DFT results

* O vacancy with added H and OH near the interface of SiO2 on the polar faces of 4H-SiC, d = 0.9 Å into a-SiO$_{2}$ from interface 1, 4H-SiC(0001) Si face / a-SiO$_{2}$: TASK (remark: one site in one model; one charge is only metastable; a lower structure may be missing; the same calculation in HSE06 missed its lab check) Fermi level above the 4H-SiC VBM at which charge states 0 and -1 have equal formation energy 3.40 eV, Fermi level above the 4H-SiC VBM at which charge states 0 and -2 have equal formation energy 3.27 eV, Fermi level above the 4H-SiC VBM at which charge states -1 and -2 have equal formation energy 3.14 eV